First-principles data

vertically stacked bilayer of ZrSSe over HfSe$_2$ (ZrSSe ordered S-Zr-Se from below) at the midway point between AbC AcB and AbC BaC stacking, sites lettered from the bottom, anions in capitals, strained to a common lattice
functional: HSE06-D3(BJ) on r²SCAN+rVV10 geometries
remark: not checked against measurements
electrostatic potential difference (vacuum above minus vacuum below): -72.2 mV